DFT results

NaC4N3 (P-1), P substituting for N (site 1 of 3), 1 in 18
functional: r2SCAN+rVV10
remark: doubtful: the cell isn't fully relaxed
substitution energy: 1.70 eV

Ta2Nb3Ru5 (P2/m, #10), titanium incorporated on the tantalum sublattice (Ti(Ta)), 1-in-6 replacement
functional: MACE-MPA-0 (machine-learned potential)
substitution energy: -0.76 eV

La2CuO4 (Cmce, #64), phosphorus incorporated on the oxygen sublattice (P(O)) (6-fold site), 1-in-16 replacement
functional: HSE06
substitution energy: 4.17 eV

Pt5Al3 (Pbam, #55), gold incorporated on the platinum sublattice (Au(Pt)) (next to 5 Al and 7 Pt), 1-in-20 replacement
functional: r2SCAN
substitution energy: 1.15 eV

HfRuGa5 (P4/mmm, #123), tungsten incorporated on the hafnium sublattice (W(Hf)), 1-in-4 replacement
functional: PET-MAD-S 1.6 (machine-learned potential)
substitution energy: 2.79 eV

AgCuHgGeTe4 (I-4, #82), cadmium incorporated on the mercury sublattice (Cd(Hg)), 1-in-5 replacement
functional: r2SCAN
substitution energy: -0.63 eV

1T'-TaTe2, hafnium incorporated on the tantalum sublattice (Hf(Ta)) (site 1 of 2), 1-in-9 replacement
functional: r2SCAN
remark: doubtful: it includes the strain energy of another functional's geometry
substitution energy: -1.10 eV

U2SbN2 (P-3m1, #164), sulfur incorporated on the antimony sublattice (S(Sb)), 1-in-6 replacement
functional: MACE-MPA-0 (machine-learned potential)
substitution energy: -1.78 eV

Ti2CN (P3m1, #156), hafnium incorporated on the titanium sublattice (Hf(Ti)) (site 6 of 6), 1-in-24 replacement
functional: r2SCAN
remark: doubtful
substitution energy: 0.19 eV

monazite-type LaAsO4 (P21/c), Si substituting for As, 1 in 4
functional: HSE06
remark: doubtful: two programs disagree under PBEsol
substitution energy: -1.93 eV

ZnWO4 (P2/c, #13), sulfur incorporated on the oxygen sublattice (S(O)) (2-fold site), 1-in-16 replacement
functional: r2SCAN
substitution energy: 3.59 eV

In3Ga3P2As4 (P1, #1), selenium incorporated on the arsenic sublattice (Se(As)) (site 3 of 4), 1-in-8 replacement
functional: PBEsol
remark: doubtful
substitution energy: -0.20 eV